Computed values

hcp Ag was studied in PBE (remark: doubtful: it includes the strain energy of another functional's geometry), where its E − E_fcc equals -1.11 meV atom⁻¹.
body-centered cubic Al was studied in CHGNet 0.3.0 (machine-learned potential), where its E − E_fcc equals 20.56 meV atom⁻¹.